Computed values

## reaction Sc(acac)* → Sc(CH3C(O)CHC(CH2)O)* + H* on Al/Sc-terminated Al3Sc(111), acac: acetylacetonate
harmonic transition-state theory on r²SCAN+rVV10//rev-vdW-DF2 results
remark: the same calculation in rev-vdW-DF2 missed its lab check on barriers
log10 of the forward rate constant in s⁻¹ (200 °C): 4.8
log10 of the forward rate constant in s⁻¹ (300 °C): 6.2
log10 of the forward rate constant in s⁻¹ (400 °C): 7.1
log10 of the backward rate constant in s⁻¹ (300 °C, per site at unit coverages): 5.1

## MoF5* + SiH3* → MoF4* + SiH3F* on Mo(110)
r²SCAN+rVV10//rev-vdW-DF2 results
remark: this method puts whole depositions too far uphill
reaction energy (each species adsorbed separately): -0.77 eV

## amorphous InGaZnO4 (cooled at 270 K/ps), Ga atom (bonded to 4 O; 3.62 Å from the defect) at interstitial H (charge +1; as a hydroxyl; nearest metals Ga at 2.4 Å, Zn at 2.6 Å, Ga at 2.6 Å, In at 2.7 Å and In at 2.7 Å)
r²SCAN results
remark: not checked against measurements; a learned potential made the glass; without the cell's charged background, about 0.2 eV higher per unit of positive charge; with the core hole its sign may differ
initial-state Ga 1s binding-energy shift (relative to its element's mean in the defect-free film): 0.01 eV
initial-state Ga 1s binding-energy shift (relative to the same atom without the defect): 0.01 eV

## isolated neutral Rb–La atom pair, most stable electronic state found within the spin-unrestricted approach
scalar-relativistic r²SCAN results
net number of unpaired spins (0.8 Å apart): 0.00
net number of unpaired spins (0.9 Å apart): 0.00
net number of unpaired spins (1 Å apart): 2
net number of unpaired spins (1.1 Å apart): 2
net number of unpaired spins (1.2 Å apart): 4
net number of unpaired spins (1.4 Å apart): 4

## monoclinic HfO2 (P21/c), As on O's site, charge +2, spin 1/2, on the O site with 3 Hf at a mean 2.08 Å, about C1 symmetry, nucleus: Hf with 6 O at 2.02 to 2.29 Å and 1 As at 2.83 Å, 2.83 Å from the atom with the most spin
HSE results
remark: this charge is never the stable one; the isotropic part lacks core polarization
principal ¹⁷⁷Hf hyperfine value (smallest in size): 52.4 MHz
principal ¹⁷⁷Hf hyperfine value (middle in size): 53.9 MHz
principal ¹⁷⁷Hf hyperfine value (largest in size): 81.6 MHz

## RP Sr3Ti2O7, (001) film clamped to the lattice of SrMoO3, space group Fmm2
HSE06 on r²SCAN+rVV10 geometries results
remark: not checked against measurements; functionals give different space groups
calculated band gap: 3.52 eV

## flake-C10 adsorbed on Rh(111), flake-C10: two fused rings of six bare carbon atoms
r²SCAN+rVV10//rev-vdW-DF2 results
remark: the same calculation in rev-vdW-DF2 missed its lab check; the slab's lower magnetic state isn't used
formation energy (against CH4(g) and H2(g)): 18.99 eV

## solution-phase reaction NH3 + Si(OH)(NHSiH3)3 → SiH3(NH2) + Si(OH)(NH2)(NHSiH3)2 (solvent: water), in pure water, 1 M undissociated molecules, continuum solvation only
ωB97M-V/C-PCM//B3LYP-D4 results
remark: checked against only a few measurements
Gibbs energy of reaction at 25 °C: 10.9 kJ/mol

## V_O–S complex near the a-SiO2/a-InGaZnO4 interface, model 2, distance from interface 1 into the amorphous InGaZnO4: 1.2 Å
r²SCAN results
remark: one site in one model; the defect moves or rebonds away from this site; a nearby site is lower; a lower structure may be missing; includes a wider rearrangement of the stack; not checked against measurements
binding energy (positive if bound) relative to a free S atom (Fermi level at mid-gap of amorphous InGaZnO4): 3.59 eV
binding energy (positive if bound) relative to a free S atom (Fermi level at the CBM of amorphous InGaZnO4): 5.10 eV

## gallium phosphide, Si_Ga defect
HSE results
remark: not converged with the cell's size; this method missed its lab check on levels
emission width at 300 K (hole capture at charge 0): 0.28 eV

## wurtzite ZnO (P63mc), F on O's site next to a vacancy of Zn, charge 0, spin 1/2, about C1 symmetry, nucleus: Zn with 4 O at 1.94 to 2.00 Å, 2.0 Å from the atom with the most spin, the higher in isotropic coupling's size of 2 such
HSE results
remark: the isotropic part lacks core polarization
principal ⁶⁷Zn hyperfine value (smallest in size): -17.2 MHz
principal ⁶⁷Zn hyperfine value (middle in size): -18.1 MHz
principal ⁶⁷Zn hyperfine value (largest in size): -23.2 MHz

## wurtzite GaN (P63mc), Li on Ga's site, charge 0, spin 1, about Cs symmetry, nucleus: Ga with 4 N at 1.94 to 1.95 Å, 3.54 Å from the atom with the most spin
HSE results
remark: the isotropic part lacks core polarization
isotropic ⁶⁹Ga hyperfine coupling a: -6.20 MHz
axial ⁶⁹Ga hyperfine coupling b (A∥ = a + 2b): 0.25 MHz

## interstitial oxygen in the asymmetric (2 -3 5)/(-1 0 -1) boundary with 104° misorientation in MnP-structured NiSi, MLIP stability rank 19/156 (rank 1 most stable), solute coverage 0.79 atoms/nm²
LAK + Landauer transport results
remark: the same calculation in r2SCAN missed its lab check on pure metals' clean boundaries; may depend on the cell's size; may not be converged
specific resistance added to the clean boundary's: 0.11 fΩ m²
specific resistance: 2.12 fΩ m²
mean electron reflection probability (incident from the (2 -3 5) grain): 54.2 %
mean electron reflection probability (incident from the (-1 0 -1) grain): 57.4 %
Landauer conductance per area: 0.2630 ×10¹⁵ S/m²

## Gd in place of Hf paired with a vacancy of O at the 180° domain wall on (010) in polar orthorhombic (Pca21) HfO2, with the tetragonal pattern reversed and the polar layers in register, which is locally Pbca, charge +1, defect at (0, 0, 0) and (0.25, -0.25, -0.25) of the non-polar parent's cell, 3-fold O site, one defect per 53 Å² of wall
LDA on r²SCAN+rVV10 geometries results
remark: not checked against measurements; the defect partly reverses its neighbours; the defect changes its form as the wall passes; the defect's form is only metastable; uncorrected for its images' field, which can attract the wall
size of its energy difference between the two domains: 0.242 eV

## interstitial O in amorphous In-Ga oxide (In:Ga = 2:1), at a site where it rests at charge 0 as a peroxide ion, with O bonded to Ga at 1.86 Å, In at 2.17 Å, and O bonded to In at 2.22 Å, In at 2.52 Å, Fermi level at the conduction band minimum, against ½O2
HISS results
remark: a learned potential made the glass; not checked against measurements, and a related check on crystals missed; one site in one model; includes a lasting rearrangement of the glass
formation energy (charge -2): -2.23 eV

## (2×1) Si(100) with one chlorine atom chemisorbed on each atom of the surface dimers, etch step (*Si)2(*SiCl)Si• + XeF2(g) → (*Si)2(*SiCl)SiF + XeF(g) (the dangling bond taking F from XeF2), A_cell = 1.18 nm²
HSE06-D3(BJ)//r²SCAN+rVV10 with a ωB97M-V cluster correction results
remark: r2SCAN+rVV10 missed its lab check on barriers; no saddle was found; semilocal DFT tends to lower or remove radicals' barriers
overall barrier (largest rise from any state to a later one, desorption included): 0.19 eV

## silicon nitride wet-etch step in which H2O cleaves the Si-N bond of the model cluster Si(NHSiH3)(OH)2-NHSiH3 in aqueous solution, associative route in pure H₂O, 3 explicit waters in addition to the reactants
B3LYP-D4/C-PCM results
remark: this method missed its lab check; ωB97M-V's Si-N barriers are far below those from measured etch rates
Gibbs energy rise at 25 °C (between the two points that set ωB97M-V's barrier): 99.3 kJ/mol

## gaseous CoCl2(OH), name: dichloro(hydroxo)cobalt
ωB97X-D3(BJ) results
Co-Cl distance (center to ligand): 2.099 Å
Co-O distance: 1.741 Å
Cl-Co-Cl angle: 120 degrees
smallest Cl-Co-O angle: 119 degrees
largest Cl-Co-O angle: 120 degrees

## an O vacancy in amorphous In-Ga oxide (In:Ga = 1:2), 180-atom sample no. 3
DD-PBE0 results
remark: a learned potential made the glass; not checked against measurements
transition level below conduction band (+2/0, between each charge's most stable site): 0.27 eV

## SiH3(NMe2) adsorbed on bare Si0.5Ge0.5(100), with buckled dimers (p(2×2)), coverage 0.82 per nm², reacted: split into SiH3 (on Ge) and C2H6N (on Si), 1 Si-N bond opened
ωB97M-V//r²SCAN+rVV10 results
remark: the same calculation in r2SCAN+rVV10 missed its lab check; one random arrangement of the alloy; other products may be lower
reactive adsorption energy from the gas (negative if exothermic): -2.22 eV

## amorphous SiO2 with 4.1×10¹⁴ OH/cm², inhibitor layer of methanesulfonic acid (bound by MeSO3H + OH* → CH3SO3* + H2O), in-plane cell area 1.45 nm²
r²SCAN+rVV10 results
remark: this method missed its lab check on layers' densities and losses; one patch of a glass that a learned potential made; the slab has a lower form
saturation coverage (until sites run out or further molecules gain over 0.7 eV less than the first): 3.4 molecules per nm²

## amorphous Ta2O5 with 4.7×10¹⁴ OH/cm², reaction O-H* + RuCpEt(CO)2 → O-RuEt(CO)2* + CpH (RuCpEt(CO)2 = dicarbonyl(cyclopentadienyl)(ethyl)ruthenium), 1.27 nm² slab cell, gas phase at 10 Pa
transition-state theory on rev-vdW-DF2//r²SCAN+rVV10 results
remark: this method missed its lab check on sticking probabilities; one patch of a glass that a learned potential made; the slab has a lower form; with estimated vibrations
log10 of the rate constant of the reaction from the adsorbed state in s⁻¹ (250 °C): 0.7

## gas-phase conversion of SiH2Cl2 to SiH2ClNHN(CH3)2 via protonolysis by (CH3)2NNH2 with release of HCl
r²SCAN-D4//ωB97X-D3(BJ) results
remark: the same calculation in ωB97M-V missed its lab check on activation energies; the saddle lies below the separated products
activation enthalpy at 298 K (from separated reactants, singlet path): 21.2 kJ/mol

## 3-hexyne adsorbed on bare W(110), non-dissociative adsorption, θ = 0.88 nm⁻²
r²SCAN+rVV10 results
net Bader charge on the adsorbate: -1.23 e
work function change on adsorption: -0.91 eV

## CH3N(CH)N* dissociation into CH3NN* and CH* on Pt(111)
RPBE//rev-vdW-DF2 results
remark: not checked against measurements
reaction energy (each species adsorbed separately): -0.71 eV

## H-covered Ge(100)-p(2×1) with all dimers doubly occupied (one H per dimer Ge), N atom (in C6H18HfN3; bonded to 2 C and Hf; one of 3 alike) of the adsorbed product of the step Ge-H* + Hf(NMe2)4 → Ge-Hf(NMe2)3* + HNMe2, adsorbate coverage of 0.78 per nm²
PBEsol ΔSCF on r²SCAN+rVV10 geometries results
remark: not checked against measurements; the product may have lower forms
core-level N 1s binding-energy shift (relative to N bonded to 2 C and Hf in gaseous Hf(NMe2)4): -0.04 eV

## NiCp2 adsorbed on bare Ir(111), non-dissociative adsorption, θ = 0.98 nm⁻²
r²SCAN+rVV10 results
remark: partly dissociated, with a bond stretched by over 18%
net Bader charge on the adsorbate: 0.12 e
work function change on adsorption: -1.87 eV
magnitude of the adsorbate's Hirshfeld spin moment: 0.83 μB

## gas-phase reaction SiMeCl3 + H2O → SiMeCl2(OH) + HCl
transition-state theory on PBE0-D3(BJ) results
remark: not checked against measurements; the barrier from the reactants' complex may be much higher
log10 of the rate per molecule in s⁻¹ under 100 Pa of the co-reactant (200 °C): -5.6
log10 of the rate per molecule in s⁻¹ under 100 Pa of the co-reactant (300 °C): -4.2
log10 of the rate per molecule in s⁻¹ under 100 Pa of the co-reactant (400 °C): -3.2

## amorphous Al2O3 between TiN(001) electrodes with 5.2 more O per nm², N atom (bonded to 5 Ti at 2.04 to 2.17 Å; 4.0 Å from the defect's centre; in the electrode's outer plane) at La on Al's site (3.6 Å into the amorphous Al2O3 from the electrode's outer plane) in a stack
r²SCAN ΔSCF results
remark: atoms' shifts narrowly missed their lab check; one small model of the interface; the stack has a lower, rebuilt form; includes a wider rearrangement of the stack; atoms move off their sites
core-level N 1s binding-energy shift (relative to the same atom without the defect): -0.12 eV

## substitutional Cl at the O site in orthorhombic Hf0.5Zr0.5O2 between TiN(111) electrodes with an excess of 5.6 O per nm², 1.5 Å from the outermost electrode layer at interface 1, site with 2 Hf + 3 Ti nearest neighbours, areal density 6.3×10¹³ cm⁻²
GGA-PBEsol results
remark: one site in one model
number of Bader electrons that the electrode gains from the defect: 0.44
Bader charge of the Cl atom: -0.80 e

## nickel monoaluminide (Pm-3m), stretched equally in all directions within (100), thickness unconstrained
r²SCAN results
remark: past the first instability in r2SCAN
mean in-plane true stress (at 20% biaxial strain): 30.0 GPa
mean in-plane true stress (at 22% biaxial strain): 30.6 GPa
mean in-plane true stress (at 24% biaxial strain): 30.8 GPa
mean in-plane true stress (at 26% biaxial strain): 30.6 GPa
mean in-plane true stress (at 28% biaxial strain): 30.1 GPa

## HZO (Pc), H_i-F_O associate, polar orthorhombic phase, Hf and Zr in alternate (001) planes, charge -1, spin 1/2, on the O site with 1 Hf and 2 Zr at a mean 2.11 Å, about C1 symmetry, nucleus: Zr with 1 H at 2.04 Å, 6 O at 2.06 to 2.55 Å and 1 F at 2.50 Å, 3.51 Å from the atom with the most spin
DD-PBE0 on HSE06 geometries results
remark: hardly checked against measurements for such a metal; this charge is never the stable one; much of the isotropic part may be the PAW potential's error; the isotropic part is numerically unsure by about 3 MHz; the orbital term is left out, and may be large; the isotropic part lacks core polarization
isotropic ⁹¹Zr hyperfine coupling a: 18.9 MHz